With r2SCAN + SOC, we obtain for holes in B5 Ba2 Li1 O10 (space group P21/m) a Seebeck coefficient (1e+18 cm⁻³ doping, 900 K) of 803 uV/K, a Seebeck coefficient (1e+19 cm⁻³ doping, 900 K) of 605 uV/K, a Seebeck coefficient (1e+20 cm⁻³ doping, 900 K) of 406 uV/K and a Seebeck coefficient (1e+21 cm⁻³ doping, 900 K) of 210 uV/K.
Calculations on electrons in cubic sodium antimonide with r2SCAN + SOC (remark: The undoped crystal's own electrons and holes change the coefficient by 10 μV/K or more up to 10¹⁸ per cm³ at 900 K, and the second set's often at heavier doping and lower temperature too. Those values hang on the gap, and on giving electrons and holes the same relaxation time. r2SCAN usually makes a gap too narrow. HSE06 gives these bands a gap of 0.96 eV) yield a Seebeck coefficient (1e+18 cm⁻³ doping, 300 K) of -429 uV/K, a Seebeck coefficient (1e+19 cm⁻³ doping, 300 K) of -240 uV/K, a Seebeck coefficient (1e+20 cm⁻³ doping, 300 K) of -87 uV/K and a Seebeck coefficient (1e+21 cm⁻³ doping, 300 K) of -24 uV/K.
Calculations on holes in F1 O3 Sc1 Sr2 (space group P4/nmm) with HSE06 + SOC yield a largest ratio of power factor to scattering time at 300 K of 8.8 ×10¹⁰ W/(m K² s), a largest ratio of power factor to scattering time at 600 K of 19 ×10¹⁰ W/(m K² s) and a largest ratio of power factor to scattering time at 900 K of 41 ×10¹⁰ W/(m K² s).
Calculations on Al11 La1 O19 Zn1 (space group P63mc) with DFT-r2SCAN yield an average on-site force constant of La of 155 N/m, an average on-site force constant of Zn of 227 N/m, an average on-site force constant of Al of 360 N/m and an average on-site force constant of O of 289 N/m.
Calculations on Ba3 Cr2 O9 Sb1 (space group Ama2) with r2SCAN+U (remark: has imaginary modes) yield a largest imaginary phonon frequency of -160 cm⁻¹.
Calculations on electrons in Cd2 Hg1 Se3 (space group Cc) with r2SCAN + SOC (remark: The undoped crystal's own electrons and holes change the coefficient by 10 μV/K or more up to 10¹⁸ per cm³ at 900 K, and the second set's often at heavier doping and lower temperature too. Those values hang on the gap, and on giving electrons and holes the same relaxation time. r2SCAN usually makes a gap too narrow. HSE06 gives these bands a gap of 0.81 eV) yield a Seebeck coefficient (1e+18 cm⁻³ doping, 300 K) of -138 uV/K and a Seebeck coefficient (1e+19 cm⁻³ doping, 300 K) of -46 uV/K.
Calculations on Ag2 S5 Sr2 Zr1 (space group C2/m) with r2SCAN + SOC (remark: The undoped crystal's own electrons and holes change the coefficient by 10 μV/K or more up to 10¹⁸ per cm³ at 600 K and up to 10¹⁹ at 900 K, and the second set's often at heavier doping and lower temperature too. Those values, of which some even have their sign reversed, hang on the gap, and on giving electrons and holes the same relaxation time. r2SCAN usually makes a gap too narrow. HSE06 gives these bands a gap of 1.16 eV) yield a σ/τ (undoped, 300 K) of 1.3e-05 ×10¹⁸ per Ω m s, a σ/τ (undoped, 600 K) of 0.013 ×10¹⁸ per Ω m s and a σ/τ (undoped, 900 K) of 0.17 ×10¹⁸ per Ω m s.
Calculations on Ba1 S2 Te1 (space group Imm2) with r2SCAN+rVV10 and r2SCAN yield a maximum longitudinal piezoelectric coefficient e33* of 0.42 C/m2, a magnitude of dh of 17.6 pC/N, a maximum longitudinal g coefficient of 407 mV m/N, a highest electromechanical coupling constant K² (thickness mode) of 4.3 %, a maximum squared thickness-shear coupling factor of 12.9 % and a largest effective e31 of a substrate-clamped film of 0.61 C/m2.